Computed values

* monoclinic zirconium dioxide, arsenic substitutional on oxygen (As_O), threefold-coordinated O site, charge state +5, As relaxed off-site into an interstitial–vacancy-like configuration, free-carrier scattering neglected, defect concentration 1×10²⁰ cm⁻³, lattice parameters a < b < c: r2SCAN + T-matrix and Boltzmann transport (remark: this method missed its lab check on dopants that give free carriers; the defect's scattering is probably a little low; the host's anharmonic force constants fit less well than usual) lattice thermal conductivity at 300 K (along a) 7.10 W/(m K), lattice thermal conductivity at 300 K (along b) 7.76 W/(m K), lattice thermal conductivity at 300 K (perpendicular to a and b) 6.32 W/(m K)
* β-silicon carbide, lead substitutional on carbon (Pb_C), defect conc. 1E20/cm3, q = +3, 3 unpaired e⁻, excl. free-carrier scattering: HSE06 (partly with r2SCAN force constants) + T-matrix and Boltzmann transport (remark: the same calculation in r2SCAN missed its lab check on dopants that give free carriers; the defect's scattering is probably a little low; leaves out scattering by the defect's spin or reorientation; from a small supercell, whose images affect the defect strongly) lattice thermal conductivity at 300 K (with only the defect's force-constant change) 256 W/(m K)
* wurtzite gallium nitride (space group P6_3mc), nickel substitutional on gallium (Ni_Ga), q = -1, S = 2/2, n_def = 1×10²⁰ cm⁻³, without phonon–carrier scattering, orientational average: HSE06 (partly with r2SCAN force constants) + T-matrix and Boltzmann transport (remark: the same calculation in r2SCAN missed its lab check on dopants that give free carriers; the defect's scattering is probably a little low; leaves out scattering by the defect's spin or reorientation; from a small supercell, whose images affect the defect strongly) lattice thermal conductivity at 300 K (free paths limited by boundaries to 20 nm) 18.2 W/(m K), lattice thermal conductivity at 300 K (free paths limited by boundaries to 100 nm) 42.6 W/(m K), lattice thermal conductivity at 300 K (free paths limited by boundaries to 1000 nm) 79.3 W/(m K)
* rutile tin dioxide (space group P4_2/mnm), lanthanum substitutional on tin (La_Sn), -1 charge state, 1 × 10²⁰ defects per cm³, excluding scattering by free carriers, isotropic average: PBEsol (partly with r2SCAN force constants) + T-matrix and Boltzmann transport (remark: the same calculation in r2SCAN missed its lab check on dopants that give free carriers; the defect's scattering is probably a little low) lattice thermal conductivity at 300 K (with only the defect's force-constant change) 26.1 W/(m K)
* C (carbon) (space group Fd-3m), iron at an interstitial site (Fe_i), charge +2, defect conc. 1E20 cm-3, w/o free-carrier scattering: PBEsol (partly with r2SCAN force constants) + T-matrix and Boltzmann transport (remark: the same calculation in r2SCAN missed its lab check on dopants that give free carriers; from a small supercell, whose images affect the defect strongly) lattice thermal conductivity at 300 K (with only the defect's force-constant change, as if it had no mass) 439 W/(m K)
* bixbyite indium(III) oxide, manganese substitutional on indium (Mn_In), In(C2) site, +2 charge state, 2 unpaired electrons, without free-carrier scattering, defect density 1×10^20 cm^-3: PBEsol (partly with r2SCAN force constants) + T-matrix and Boltzmann transport (remark: the same calculation in r2SCAN missed its lab check on dopants that give free carriers; leaves out scattering by the defect's spin or reorientation) lattice thermal conductivity at 300 K (with only the defect's mass change) 12.5 W/(m K)
* zincblende zinc selenide, antimony substitutional on selenium (Sb_Se), charge -1, defect conc. 1E20 cm-3, w/o free-carrier scattering: r2SCAN + T-matrix and Boltzmann transport (remark: this method missed its lab check on dopants that give free carriers; the defect's scattering is probably a little low; the change in the bonds probably reaches beyond the atoms calculated) lattice thermal conductivity at 300 K (free paths limited by boundaries to 20 nm) 3.73 W/(m K), lattice thermal conductivity at 300 K (free paths limited by boundaries to 100 nm) 7.24 W/(m K), lattice thermal conductivity at 300 K (free paths limited by boundaries to 1000 nm) 12.1 W/(m K)
* wurtzite zinc oxide, palladium substitutional on zinc (Pd_Zn), q = +1, S = 3/2, n_def = 1×10²⁰ cm⁻³, without phonon–carrier scattering, orientational average: PBEsol (partly with r2SCAN force constants) + T-matrix and Boltzmann transport (remark: the same calculation in r2SCAN missed its lab check on dopants that give free carriers; the defect's scattering is probably a little low; leaves out scattering by the defect's spin or reorientation) lattice thermal conductivity at 300 K (free paths limited by boundaries to 20 nm) 8.61 W/(m K), lattice thermal conductivity at 300 K (free paths limited by boundaries to 100 nm) 15.0 W/(m K), lattice thermal conductivity at 300 K (free paths limited by boundaries to 1000 nm) 22.3 W/(m K)
* cubic boron arsenide (space group F-43m), phosphorus at an interstitial site (P_i), defect charge +1, carrier-phonon scattering not included: HSE06 (partly with r2SCAN force constants) + T-matrix and Boltzmann transport (remark: the same calculation in r2SCAN missed its lab check on dopants that give free carriers; from a small supercell, whose images affect the defect strongly) lattice thermal conductivity at 300 K (1e17 defects/cm³) 1570 W/(m K), lattice thermal conductivity at 300 K (1e18 defects/cm³) 1230 W/(m K), lattice thermal conductivity at 300 K (1e19 defects/cm³) 450 W/(m K), lattice thermal conductivity at 300 K (1e20 defects/cm³) 88.3 W/(m K)
* monoclinic HfO2 (space group P21/c), As on Hf's site, charge +1, no free-carrier scattering, 1e20 defects/cm³, averaged over directions: PBEsol (partly with r2SCAN force constants) + T-matrix and Boltzmann transport (remark: the same calculation in r2SCAN missed its lab check on dopants that give free carriers; the defect's scattering is probably a little low; the host's anharmonic force constants fit less well than usual) lattice thermal conductivity at 300 K (free paths limited by boundaries to 20 nm) 4.70 W/(m K), lattice thermal conductivity at 300 K (free paths limited by boundaries to 100 nm) 7.15 W/(m K), lattice thermal conductivity at 300 K (free paths limited by boundaries to 1000 nm) 9.93 W/(m K)
* zincblende aluminum phosphide, zinc at an interstitial site (Zn_i), defect charge +2, carrier-phonon scattering not included: r2SCAN + T-matrix and Boltzmann transport (remark: this method missed its lab check on dopants that give free carriers; the defect's scattering is probably a little low) lattice thermal conductivity at 300 K (1e17 defects/cm³) 105 W/(m K), lattice thermal conductivity at 300 K (1e18 defects/cm³) 103 W/(m K), lattice thermal conductivity at 300 K (1e19 defects/cm³) 86.0 W/(m K), lattice thermal conductivity at 300 K (1e20 defects/cm³) 43.9 W/(m K), lattice thermal conductivity at 300 K (1e21 defects/cm³) 16.1 W/(m K)
* ZnInGaO4 (indium gallium zinc oxide) (space group R3m), bromine substitutional on oxygen (Br_O), ordered cell, site: O (nearest neighbors 1 Ga, 3 Zn), charge state: +1, defect conc.: 1e20 cm^-3, carrier scattering excluded, directional avg.: r2SCAN + T-matrix and Boltzmann transport (remark: this method missed its lab check on dopants that give free carriers; the defect's scattering is probably a little low; the real, disordered material conducts heat much less well) lattice thermal conductivity at 300 K (free paths limited by boundaries to 20 nm) 4.83 W/(m K), lattice thermal conductivity at 300 K (free paths limited by boundaries to 100 nm) 7.80 W/(m K), lattice thermal conductivity at 300 K (free paths limited by boundaries to 1000 nm) 12.6 W/(m K)